Computed values

We ran r2SCAN meta-GGA on LiB15 (space group Imma) and found that its CIE L* is 61, its a* coordinate in CIELAB color space is 2, its yellowness (b*) is -2 and its C* is 3.
We ran r2SCAN meta-GGA on Zr5Zn4Si4 (space group I4/m, tetragonal) and found that its Zr 4d partial density of states at the Fermi level per eV per Zr atom is 0.65, its Zn 3d partial density of states at the Fermi level per eV per Zn atom is 0.009 and its Si 3p partial density of states at the Fermi level per eV per Si atom is 0.11.
When RbNaGe2As2 (space group P3m1, trigonal) is calculated with r2SCAN+rVV10, the shortest Ge–As bond length is 2.53 Å, the shortest Na–As bond length is 3.05 Å and the shortest Rb–As bond length is 3.41 Å.
When chenite (Pb4Cu(SO4)2(OH)6) is calculated with r2SCAN+U, the net magnetization is 0.035 T.
We ran r2SCAN meta-GGA on Cu2ZrSe2S (space group C2/m) and found that its Zr-site V_zz is -3.95 ×10²¹ V/m², its EFG asymmetry parameter η at the Zr site is 0.98, its Zr quadrupolar coupling constant C_Q (absolute value) is 16.8 MHz, its highest Zr NQR frequency is 4.46 MHz, its S-site V_zz is 4.86 ×10²¹ V/m² and its EFG asymmetry parameter η at the S site is 0.64.
We ran r2SCAN+rVV10 on MnTa2S6 (space group P-1, triclinic) and found that its m*_DOS,h is 3.4 m₀, its N_v at 300 K is 1.6e+20 cm⁻³ and its splitting between the top valence band and the next same-spin band is 0.19 eV.
When CsAsH2 (space group Pmmn, orthorhombic) is calculated with r2SCAN+rVV10, the formation energy from the elements is -0.3 eV per atom.
When GdBi3V4O16 (space group C222, orthorhombic) is calculated with r2SCAN meta-GGA, the electron occupation of the 5d subshell per gadolinium atom is 1.1, the DOS-weighted average of E − E_VBM over occupied Gd 5d states is -2.92 eV, the electron occupation of the 4f subshell per gadolinium atom is 7.1, the DOS-weighted average of E − E_VBM over occupied Gd 4f states is -2.48 eV, the electron occupation of the 6s subshell per bismuth atom is 1.8 and the DOS-weighted average of E − E_VBM over occupied Bi 6s states is -7.56 eV.